Calculated properties

HF₂Si–OCH₃ by OrbMol (a learned potential, on PBE0 structures) => bond energy E(Si–O) 5.306 eV, F-atom reaction energy -1.487 eV
H2(HO)Si-OH by ωB97M-V (PySCF, basis: jun-cc-pV(Q+d)Z) => bond energy E(Si–O) 5.646 eV, F-atom reaction energy -1.198 eV
(HO)3Si-OH by OrbMol (a learned potential, on PBE0 structures) => bond energy E(Si–O) 5.906 eV, F-atom reaction energy -0.965 eV
H₂(HO)Si–OSiF₃ by ωB97M-V (PySCF, def2-TZVPD) => bond energy E(Si–O) 6.214 eV, F-atom reaction energy -0.599 eV
H₂(H₃C)Si–OSiF₃ by OrbMol (a learned potential, on PBE0 structures) => bond energy E(Si–O) 6.049 eV, F-atom reaction energy -0.369 eV
(HO)₃Si–OSiH₃ by MP2 (Psi4) => bond energy E(Si–O) 6.487 eV, ΔE_rxn (with CF radical) -1.899 eV
F2(H3SiO)Si-OH by CCSD(T) at the basis limit => bond energy E(Si–O) 6.083 eV, F-atom reaction energy -1.126 eV, ΔE_rxn (with CF radical) -2.153 eV
H₂(H₃C)Si–OSi(OH)₃ by CCSD(T) at the basis limit => bond energy E(Si–O) 5.948 eV, F-atom reaction energy -0.763 eV